Simulation summary

r2SCAN run on Y2In3Si2 (C2/m) finished: C46 = -0.9 GPa
r2SCAN run on Cu3TaNbO8 (P1) finished: C11 = 250 GPa, C12 = 122 GPa, C13 = 104 GPa, C22 = 259 GPa, C23 = 86.4 GPa, C33 = 149 GPa
r2SCAN run on RhIrO4 (Cmmm) finished: C44 = 105 GPa, C55 = 128 GPa, C66 = 30.6 GPa
r2SCAN run on lanthanum palladium carbide (La6Pd2C) (P2_1/c) finished: C11 = 61.2 GPa, C12 = 30.9 GPa, C13 = 31.7 GPa, C22 = 62.4 GPa, C23 = 26.4 GPa, C33 = 55.7 GPa
r²SCAN+rVV10 run on bismuth selenide (Bi8Se7) (P-3m1) finished: C11 = 80.7 GPa, C12 = 29.2 GPa, C13 = 25.2 GPa, C33 = 36.5 GPa, C44 = 22.2 GPa, C14 = -12.3 GPa
r²SCAN+U run on Ag2Ni2RhO6 (C2/m) finished: C11 = 197 GPa, C12 = 77.9 GPa, C13 = 55.5 GPa, C22 = 170 GPa, C23 = 59.4 GPa, C33 = 260 GPa
r2SCAN run on Ca2Ir2Al (C2/c) finished: C46 = 1.5 GPa
r²SCAN+rVV10 run on Ge2OF4 (Cc) (remark: elastically unstable) finished: C44 = -6.3 GPa, C55 = 5.0 GPa, C66 = 11.4 GPa, C15 = 0.0 GPa, C25 = 1.4 GPa, C35 = -1.1 GPa